r2SCAN meta-GGA gives orthorhombic Cu6ScZr5 (space group Immm) a nearest neighbours (Sc–Cu) of 2.69 Å and a nearest neighbours (Zr–Cu) of 2.75 Å. r2SCAN meta-GGA predicts that orthorhombic PtRu5Zr6 (space group Immm) has a nearest neighbours (Zr–Ru) of 2.81 Å and a nearest neighbours (Zr–Pt) of 2.85 Å. r2SCAN+rVV10 predicts that rhombohedral Ba8Br4P3Rh (space group R-3m) has a nearest neighbours (Ba–Rh) of 3.10 Å, a nearest neighbours (Ba–P) of 3.16 Å and a nearest neighbours (Ba–Br) of 3.47 Å. r2SCAN meta-GGA gives triclinic Ag2Au4Pd5 (space group P-1) a nearest neighbours (Ag–Au) of 2.81 Å and a nearest neighbours (Pd–Au) of 2.82 Å. r2SCAN meta-GGA gives rhombohedral BMg (space group R-3m) a nearest neighbours (B–B) of 1.80 Å and a nearest neighbours (Mg–B) of 2.45 Å. r2SCAN+U predicts that monoclinic Cd2CuF9Rb3 (space group C2/m) has a nearest neighbours (Cu–F) of 1.90 Å, a nearest neighbours (Cd–F) of 2.20 Å and a nearest neighbours (Rb–F) of 2.96 Å. r2SCAN meta-GGA gives orthorhombic AgLa4Ni3 (space group Pmm2) a nearest neighbours (La–Ni) of 2.72 Å, a nearest neighbours (Ni–Ni) of 2.73 Å and a nearest neighbours (Ni–Ag) of 2.81 Å. r2SCAN+U+rVV10 predicts that Rb3KMn2Cl9 (space group P-3m1) has a nearest neighbours (Mn–Cl) of 2.38 Å, a nearest neighbours (K–Cl) of 2.95 Å and a nearest neighbours (Rb–Cl) of 3.45 Å. r2SCAN+rVV10 predicts that monoclinic Hg3Rb2Te2 (space group C2/m) has a nearest neighbours (Hg–Hg) of 2.75 Å, a nearest neighbours (Hg–Te) of 3.06 Å and a nearest neighbours (Rb–Hg) of 3.58 Å. r2SCAN meta-GGA gives orthorhombic GaGeLaSn (space group Pmmm) a nearest neighbours (Ga–Sn) of 3.19 Å and a nearest neighbours (La–Ge) of 3.19 Å. r2SCAN meta-GGA predicts that PrNiSb2 (space group P4/nmm) has a nearest neighbours (Ni–Sb) of 2.53 Å, a nearest neighbours (Sb–Sb) of 3.11 Å and a nearest neighbours (Pr–Ni) of 3.26 Å. r2SCAN meta-GGA predicts that rhombohedral Ga3Pd4Sc (space group R-3m) has a nearest neighbours (Pd–Ga) of 2.49 Å and a nearest neighbours (Sc–Pd) of 2.79 Å.